1. Nb6Fe7Al16 [Fm-3m], element: Al: r2SCAN average screening-induced shift of the aluminum 2p3/2 level 0.34 eV